We ran MACE-MPA-0 (machine-learned potential) on Ga5AlP4Sb2 [Pmm2, No. 25] (+1.5% biaxial strain parallel to (001)) and found that its lowest Γ-point phonon frequency excluding acoustic modes (imaginary reported as negative) is 52.97 cm-1.
When Ti3Ru5 [P-6m2, No. 187] is calculated with PET-OMAD-S (machine-learned potential), the cell volume per atom is 14.1 Å3/atom.
When ordered Mg0.25Zn0.75F2 [Immm, No. 71] is calculated with TM, the E_f is -2.69 eV per atom.
We ran HSE06 on AgAl [P4/mmm, No. 123] and found that its density of states within about 0.2 eV of the Fermi energy is 0.330 states/eV per atom and its mean carrier speed at the Fermi energy is 9.843 10⁵ m/s.
When Mn2CoB2 [Cmmm] is calculated with PET-OMat-S (machine-learned potential), the E_f is -0.36 eV per atom.
When Co2Ag3 [R-3m, No. 166] is calculated with r²SCAN+rVV10, the computed band gap Eg is 0.00 eV.
When NaAgCdS2 [P3m1, No. 156] is calculated with AM05, the E_f is -0.55 eV per atom.
When ordered In0.5Al0.5N [Pmn21, No. 31] (+0.8% [010] uniaxial strain) is calculated with r2SCAN, the cell volume per atom is 12.8 Å3/atom.